When the removal of one surface atom as SiI4(g) on Si(111)(2×2) + 11.7 I/nm², adsorbed on the bare adatom–rest-atom surface (1.53 nm² cell) is calculated with r2SCAN+rVV10 (remark: not checked against measurements; a rebuilt layer, which a real surface needn't reach; an upper bound), the removal energy of the most easily removed site found, with surface species providing any ligands is 1.28 eV. When Fᵢ migration in tungsten semicarbide (W₂C) (space group P-31m) (in the fastest direction, within the (001) plane) is calculated with r2SCAN+rVV10 + harmonic transition-state theory on rescaled r2SCAN geometries and vibrations (remark: not checked against measurements; most of the impurity would be trapped at vacancies, so a measured diffusivity would be lower; reaching this path from the most stable site may cost more), the log₁₀[D(100 °C)/(m² s⁻¹)] is -24.8, the log₁₀[D(400 °C)/(m² s⁻¹)] is -16.7, the log₁₀[D(800 °C)/(m² s⁻¹)] is -13.0, the activation energy for diffusion from the Arrhenius slope at 400 °C is 1.35 eV and the common logarithm of the diffusion frequency factor D₀ in m²/s at 400 °C is -6.6. We ran rev-vdW-DF2 on SiBr3N(CH3)2 adsorbed on Si-terminated HfSi(210) (axes b < c < a) (remark: this method missed its lab check) and found that its ΔE_ads (negative for stable adsorption) is -1.12 eV and its E_f vs. CH₄(g), NH₃(g), SiH₄(g), HBr(g) and H₂(g) is -2.07 eV. We ran r2SCAN with HSE06 band edges on a Pd substitutional on Y (Pd_Y) in YAl₃N₄ (space group Cm) (an ordered alloy, in the growth that favours it most, with chemical potentials relative to the elements of -0.22 eV for Pd and -2.89 eV for Y) (remark: the host itself is unstable; the chemical potentials are unsure; an unsure finite-size correction; not checked against measurements) and found that its defect formation energy at the valence band maximum (q = +3) is 0.61 eV and its defect formation energy at the valence band maximum (q = -3) is 11.54 eV.